Calculated properties

At the HSE06@PBE level, wurtzite SnC (space group P6<sub>3</sub>mc) shows a calculated lowest direct bandgap of 1.508 eV.